At the DFT-HSE06 level, F on O's site next to Ti on Hf's site in monoclinic HfO2 (P21/c) (charge -1, spin 1, on the O site with 3 Hf at a mean 2.08 Å, about C1 symmetry, nucleus: Hf with 7 O at 2.07 to 2.27 Å, 3.31 Å from the atom with the most spin) (remark: hardly checked against measurements for such a metal; the isotropic part lacks core polarization) shows a principal ¹⁷⁷Hf hyperfine value (smallest in size) of 2.80 MHz, a principal ¹⁷⁷Hf hyperfine value (middle in size) of 2.93 MHz and a principal ¹⁷⁷Hf hyperfine value (largest in size) of 3.00 MHz.